DFT (r2SCAN) gives Zr2TaN3 (Immm) a density of 9.741 g/cm³, a mean distance to the nearest neighbour of 2.240 Å, a lattice constant a of 3.196 Å, a lattice constant b of 4.515 Å, a lattice constant c of 9.579 Å and a mean distance from the Ta site to its 6 nearest neighbours of 2.238 Å.
DFT-PBEsol gives C2GaHf4Zn (P-6m2) a density of 11.37 g/cm³, a mean distance to the nearest neighbour of 2.419 Å, a lattice constant a of 3.243 Å, a lattice constant c of 13.99 Å and a mean distance from the C site to its 6 nearest neighbours of 2.251 Å.